Calculated properties

- substitutional Mg_Hf in an a-HfO2/a-SiO2 stack between TiN(001) electrodes with an O excess of 1.7 nm⁻², at interface 1 (electrode/amorphous HfO2), 2.5 Å from the electrode's outer plane, bonded to 1 N and 6 O, 8.6×10¹³ per cm²: HSE06 (remark: one site in one model; only its sign was checked against measurements) shift of the electron barrier (positive if the effective work function rises) 0.32 eV
- Co (P6_3/mmc, #194), freestanding 0.79 nm (0001) film, 4-atomic-layer slab, ordered O adsorption on the top side at a coverage of 9.6 × 10¹⁴ atoms/cm², conduction along [11-20] at 300 K: RPBE on rescaled PBEsol geometries (remark: not checked against measurements) ballistic conductance per width 8.32 G₀/nm, ballistic conductance per cross-sectional area 0.794 ×10¹⁵ S/m², ratio to the bulk's ballistic conductance per area 0.745, ratio to the bulk's conductivity (at the same constant relaxation time) 0.519, share of the ballistic conductance in the majority spin channel 33 %
- amorphous In-Ga-O with In:Ga = 1:2, In atom (bonded to 6 O; 2.79 Å from the defect) at interstitial H (charge +1; as a hydroxyl; nearest metals Ga at 2.3 Å, Ga at 2.5 Å, Ga at 2.6 Å, In at 2.8 Å and In at 2.9 Å): r2SCAN (remark: not checked against measurements; a learned potential made the glass; without the cell's charged background, about 0.2 eV higher per unit of positive charge; with the core hole its sign may differ) initial-state In 1s binding-energy shift (relative to its element's mean in the defect-free film) 0.69 eV, initial-state In 1s binding-energy shift (relative to the same atom without the defect) 0.12 eV
- gaseous MoMe2, name: dimethylmolybdenum: binary-encounter-Bethe (BEB) theory on G0W0 levels//ωB97X-D3(BJ) (remark: not checked against measurements) total electron-impact ionization cross section at 50 eV 13.7 Å², total electron-impact ionization cross section at 70 eV 14.0 Å², total electron-impact ionization cross section at 100 eV 13.3 Å², total electron-impact ionization cross section at 200 eV 10.3 Å², total electron-impact ionization cross section at 500 eV 5.94 Å², total electron-impact ionization cross section at 1000 eV 3.57 Å²
- silanol-terminated SiO2(101) in the α-cristobalite structure, α_OH = 4.9 OH/nm² (single silanols only), reaction O-Fe(C5H5)* + H2 → O-FeH* + CpH (co-reactant's ligand exchange; following O-H* + FeCp2 → O-Fe(C5H5)* + CpH; the grafted Fe is bonded to one O and one OH of the surface), in-plane supercell area 1.63 nm²: HSE06-D3(BJ)//r2SCAN+rVV10 (remark: not checked against measurements) adsorption energy before reaction (negative if bound) -0.05 eV, reaction energy (from the separated reactants to the separated products) 1.12 eV, reaction energy (from the separated reactants to the adsorbed products, before desorption) 0.36 eV, desorption energy of the gaseous product 0.76 eV
- gas-phase proton-transfer reaction MoO2Br2 + PH3 → MoO2(PH2)Br + HBr: ωB97X-D3(BJ) reaction entropy at 298 K and 1 bar 4.1 J/(mol K), zero-point contribution to the reaction enthalpy -4.6 kJ/mol
- Ga/1H-MoTe2 monolayer with one upper-face Te monovacancy (one Ga atom, no substrate): rev-vdW-DF2 on r2SCAN+rVV10 geometries (remark: the same calculation in r2SCAN+rVV10 missed its lab check) binding energy (at its deepest site, against the free atom, positive if bound) 3.15 eV, energy relative to the free atom (at the transition state for passing through) 0.27 eV, energy relative to an adatom on the pristine sheet (at its deepest site) -1.92 eV, energy relative to an adatom on the pristine sheet (at the transition state for passing through) 1.51 eV
- HfF4(100) with a single HfF4 unit added, reaction Hf(OCH3)2* + 2 F* → HfF2(OCH3)2(g) at the added Hf atom (originally bonded to 6 F), 1.52 nm² slab cell: HSE06-D3(BJ)//r2SCAN+rVV10 (remark: not checked against measurements) desorption energy of the etch product 2.25 eV
- the gas-phase abstraction RhH(CO)4 + CF3 → Rh(CO)4 + CHF3: PBE0-D3(BJ)//ωB97X-D3(BJ) (remark: the same calculation in ωB97M-V missed its lab check on activation energies) activation enthalpy at 298 K (from separated reactants, doublet path) -5.9 kJ/mol
- Si vacancy near the SiO2/relaxed Si0.5Ge0.5(001) interface, 1.8 Å into the Si0.5Ge0.5 from interface 2, at a site bonded to 1 Ge + 1 O + 2 Si: HSE06 (remark: one site in one model; shallow levels aren't counted; the defect moves or rebonds away from this site; includes a wider rearrangement of the stack) stable charge with the Fermi level at the VBM of Si0.5Ge0.5 1 e, stable charge with the Fermi level at the CBM of Si0.5Ge0.5 -2 e
- amorphous Si:H at 10 at.% H concentration (cell composition H12Si108), reaction Si-Si + HCl → Si-Cl + H-Si of one molecule with one Si-Si bond, local geometry of one bond chosen for a low-lying saddle point: length 2.33 Å, target Si attached to 4 Si, departing Si attached to 4 Si at 89°, 111° and 134° relative to the bond: PBE0-D3(BJ) on r2SCAN+rVV10 geometries (remark: the same calculation in r2SCAN+rVV10 missed its lab check on reaction energies; a learned potential made the glass; some cells of the glass have a lower form) reaction energy (from the free gas and the empty glass, negative if favourable) -0.27 eV
- diffusion of the interstitial F in bulk C11b MoSi2: RPBE (remark: not checked against measurements) migration barrier 0.29 eV